Calculations on HgPb3Se2Te2 [Cmmm] (+2.4% biaxial strain in the (010) plane) with TPSS yield a mean atomic volume of 32 Å³/atom. Calculations on the Co-Rh-Cu-Al compound CoRh3Cu4Al8 [Imm2] (+1.5% biaxial strain in the (001) plane) with r2SCAN meta-GGA yield a mean atomic volume of 13 Å³/atom. Calculations on Pb3Zn4Se7 (lead zinc selenide) [Cm] with DFT (PBEsol) yield a mean atomic volume of 28 Å³/atom. Calculations on Ag2HgSe3SiTe [Cm] with PET-OMat-S (machine-learned potential) yield a mean atomic volume of 28 Å³/atom. With DFT (PBEsol), we obtain for the Nb-Co-Ag compound NbCo2Ag [P4/mmm] (P4/mmm order with 67% unlike pairs) a mean atomic volume of 13 Å³/atom. With DFT (PBEsol), we obtain for CGe3Si2 [P3m1] (-1% biaxial strain in the (10-10) plane) a mean atomic volume of 18 Å³/atom. Calculations on TiVNb2S8 (titanium vanadium niobium sulfide) [P-3m1] with rVV10 yield a mean atomic volume of 19 Å³/atom. Calculations on the Mo-Co-Ni compound Mo3Co2Ni [P-6m2] with r2SCAN meta-GGA yield a mean atomic volume of 13 Å³/atom.